DFT results

Task: estimate the r2SCAN+rVV10 result for a RhTe(101̄0)/Cr₃C₂(001) junction.
Answer: ideal work of separation 2.59 J/m^2, shortest interatomic distance across the interface 2.24 Å and contact potential difference -0.00526 eV

Task: estimate the r2SCAN+rVV10 result for an Ag(110)/Sc₂Si₂O₇(010) junction (remark: this method failed a lab check: work of separation).
Answer: ideal work of separation 0.830 J/m^2

Task: estimate the r2SCAN+rVV10 result for a Sm₂O₂Te(101)/WSe₂(0001) junction.
Answer: ideal work of separation 0.494 J/m^2, shortest interatomic distance across the interface 3.12 Å and dipole-induced potential shift at the interface -1.57 eV

Q: What does r2SCAN+rVV10 give for a Hf₅Te₄(100)/AlInN₂(100) [wurtzite (11-20)] junction?
A: The shortest interatomic distance across the interface is 1.89 Å and the dipole-induced potential shift at the interface is -0.620 eV.

Task: estimate the r2SCAN+rVV10 result for monolayer GeS supported on TiSe₂.
Answer: unrelaxed W_sep 0.322 J/m^2, sheet-to-surface distance 3.15 Å, WF of the contact 5.52 eV and shift of the vacuum level caused by the 2D overlayer -0.263 eV

Task: estimate the r2SCAN+rVV10 result for a Pb(100)/CuCl(100) junction (remark: this method failed a lab check: work of separation).
Answer: ideal work of separation 0.494 J/m^2

Q: What does r2SCAN+rVV10 give for the PtSe₂/HfS₂ vdW heterojunction?
A: The binding energy between the layers is 14.2 meV/Å^2, the separation between the two sheets is 3.40 Å and the interface dipole (ID) is -0.0452 eV.

Task: estimate the r2SCAN+rVV10 result for a RuS₂(100)/Si(100) junction.
Answer: ideal work of separation 1.75 J/m^2, shortest interatomic distance across the interface 2.40 Å and dipole-induced potential shift at the interface -0.0891 eV

Q: What does r2SCAN+rVV10 with HSE06 band edges give for TaSe₃(001) on top of NiSi₃P₄(100) (remark: this method failed a lab check: a barrier's change between two metals on one substrate)?
A: The φ_Bn is 0.555 eV and the φ_Bp is 0.358 eV.

Task: estimate the a dielectric-dependent hybrid with spin–orbit coupling result for the PbTiO₃/K₀.₅Ag₀.₅Ta₀.₇₅Sb₀.₂₅O₃ heterojunction, pseudomorphic on K₀.₅Ag₀.₅Ta₀.₇₅Sb₀.₂₅O₃(001) (remark: this method failed a lab check: barrier for electrons).
Answer: conduction-band offset (K₀.₅Ag₀.₅Ta₀.₇₅Sb₀.₂₅O₃ minus PbTiO₃) 0.335 eV

Task: estimate the DFT-r2SCAN result for monoclinic Nb₆C₅.
Answer: net magnetization 0.00 μB/atom

Q: What does r2SCAN with HSE06 band edges give for Ni₃Si on SiGe(110)?
A: The φ_Bn is 0.666 eV and the φ_Bp is 0.369 eV.

Task: estimate the r2SCAN+rVV10 with HSE06 band edges result for Pca21 ZrO2(100) on I-42d SiO2(110).
Answer: valence-band offset (ZrO₂ minus SiO₂) 1.49 eV and conduction-band offset (ZrO₂ minus SiO₂) -0.841 eV

Task: estimate the r2SCAN+rVV10 result for a NdN(100)/Xe(111) junction.
Answer: ideal work of separation 0.222 J/m^2, shortest interatomic distance across the interface 3.65 Å and dipole-induced potential shift at the interface 0.533 eV

Task: estimate the r2SCAN+rVV10 result for Al₂O₃(011̄2) (corundum structure) with a Rh(111) overlayer.
Answer: separation between the metal and substrate slabs 2.06 Å

Q: What does r2SCAN+rVV10 with HSE06 band edges give for Ia-3 La2O3(110) on P-4m2 AlGaAs2(112) [zincblende (110)]?
A: The valence-band offset (La₂O₃ minus AlGaAs₂) is -2.83 eV and the conduction-band offset (La₂O₃ minus AlGaAs₂) is 0.329 eV.